Crystal	Space group	Functional	Result	expt.
NbRuH6	Fm-3m	PBE	crystallographic density D$_{x}$ 3.83 g/cm3; energy above the lowest-energy combination of other phases 578 meV atom⁻¹; crystal binding energy relative to isolated atoms 2.93 eV/atom; density of states at the Fermi energy 0.81 per eV per atom	-
tetragonal HfMo$_{2}$O$_{8}$	I$\bar{4}$m2	r2SCAN	crystallographic density D$_{x}$ 5.36 g/cm3; energy above the lowest-energy combination of other phases 134 meV atom⁻¹; crystal binding energy relative to isolated atoms 6.09 eV/atom	-
tetragonal ScOCl	P4/nmm	r2SCAN+rVV10, harmonic	r2SCAN-calculated lowest optical vibrational frequency at Γ (minus sign for imaginary modes) 65 cm^-1; highest zone-centre mode frequency from r²SCAN, neglecting LO–TO splitting 630 cm^-1; r2SCAN frequency of the softest cell-doubling mode (imaginary shown as negative) 30 cm^-1; largest imaginary phonon frequency (r2SCAN, given as negative, 0 if none) 0 cm^-1; r²SCAN maximum phonon frequency ω$_{max}$ 714 cm^-1; average phonon frequency (r2SCAN) 302 cm^-1	-
trigonal CsAgPbF$_{6}$	P312	HSE06	computed bandgap 3.06 eV	-
tetragonal ThPtSi$_{3}$	I4mm	PBEsol	crystallographic density D$_{x}$ 9.70 g/cm3; density of states at the Fermi energy 0.32 per eV per atom	-
orthorhombic Nb$_{5}$Pt$_{3}$	Pmn2$_{1}$	r2SCAN	mean atomic volume 16.9 A^3/atom	-
cubic NaB$_{6}$	Pm$\bar{3}$m	r2SCAN	mean atomic volume 10.2 A^3/atom	-
D023 TiAl$_{3}$	-	isotropic Eliashberg theory in r2SCAN	superconducting critical temperature T$_{c}$ (isotropic Migdal–Eliashberg, r2SCAN) 0.0 K	-
LaPaO4	R-3m	r2SCAN+rVV10	formation energy -4.06 eV/atom	-
Ba2ZrSi2O8	P4bm	PBEsol	crystallographic density D$_{x}$ 4.66 g/cm3	-
cubic Hf$_{4}$CN$_{3}$	Pm$\bar{3}$m	linear response in PBEsol	electron-phonon interaction constant λ 0.55	-
ζ-Ta$_{4}$C$_{3}$	-	PBEsol	electron-phonon resistivity at 300 K 21.7 μΩ·cm	TaC0.75 (alloy, γ, Fm-3m): resistivity 110.8 μΩ cm
Li4SrAs2	R-3m	r2SCAN	computed bandgap 1.29 eV	-
tetragonal Re$_{2}$OsSi$_{2}$	I4/mmm	PBEsol	formation energy -0.34 eV/atom	-
tetragonal ordered K$_{0.5}$Na$_{0.5}$AlTe$_{2}$	I422	r2SCAN	electronic part of the relative permittivity (ε$_{el}$) 6.11	-
Ta2NbSe2	I4/mmm	vdW-DF3-opt2	crystallographic density D$_{x}$ 10.52 g/cm3; energy above the lowest-energy combination of other phases 68 meV atom⁻¹; density of states at the Fermi energy 0.37 per eV per atom	-